hybrid DFT (HSE06) run on F6 Li1 Rb1 Zn1 (P312), -1.5% [0001] uniaxial strain finished: electronic DOS in a window of about ±0.2 eV centered on the Fermi energy = 0.858 states/eV per atom
mBEEF run on Ga2 S2 Te1 (I41md) finished: volume = 27.0 Å³ per atom
PET-MAD-S 1.6 (machine-learned potential) run on Au1 Hf5 (Cmmm) (remark: doubtful: it relaxed to a cell whose proportions differ from the given one's by over 8%) finished: Voigt–Reuss–Hill shear modulus = 37.82 GPa, Hill-averaged Young's modulus = 102.3 GPa, ν (Hill average) = 0.352, speed of sound (longitudinal, polycrystalline) = 3.370 km s⁻¹, aggregate shear-wave velocity V_S = 1.612 km s⁻¹, elastic-constant Debye temperature T_D = 196.5 K
HSE06@PBE run on C1 Cd1 N2 (R-3m) finished: calculated band gap = 3.54 eV
DFT (r2SCAN) run on Al3 As1 Ga1 Sb3 (Pmm2) finished: volume = 27.6 Å³ per atom
hybrid DFT (HSE06) run on Ge1 O4 Pb3 (I4mm) (remark: without LO-TO splitting) finished: maximum zone-center phonon frequency (no LO-TO splitting) = 528 cm^-1
SevenNet-0 (machine-learned potential) run on As1 La1 Pt1 (P63/mmc) finished: elastic stiffness c44 = 20.24 GPa, ν (Hill average) = 0.395, speed of sound (longitudinal, polycrystalline) = 3.569 km s⁻¹, aggregate shear-wave velocity V_S = 1.487 km s⁻¹, elastic-constant Debye temperature T_D = 176.5 K
hybrid DFT (HSE06) run on Br1 Fr2 I3 Tl2 (Pm) (remark: doubtful) finished: m_h* (harmonic average over directions) = 1.163 m0
EAM (force field) run on PtAl7 (Fm-3m) (remark: without LO-TO splitting) finished: maximum zone-center phonon frequency (no LO-TO splitting) = 331 cm^-1
rev-vdW-DF2 run on Ge1 Li2 Se3 (Imm2) finished: ΔH_f = -0.77 eV/atom
PET-OMAD-S (machine-learned potential) run on ZrPtSn (F-43m) finished: speed of sound (longitudinal, polycrystalline) = 4.493 km s⁻¹, aggregate shear-wave velocity V_S = 2.400 km s⁻¹, elastic-constant Debye temperature T_D = 288.5 K
hybrid DFT (HSE06) run on CdHe2HfF6 (Fm-3m) finished: volume = 15.3 Å³ per atom